Simulation summary

monoclinic LiNbO₃ (No. 12); DFT (LDA); ΔE relative to R3̄c 44.51 meV atom⁻¹
LaAlO3 (I4/mcm); DFT-r2SCAN (remark: doubtful: it includes the strain energy of another functional's geometry); ΔE relative to R3̄c -0.05 meV atom⁻¹
beta-Ga₂O₃ (No. 12); PBE+D3 (remark: doubtful: it includes the strain energy of another functional's geometry); ΔE relative to R3̄c 31.62 meV atom⁻¹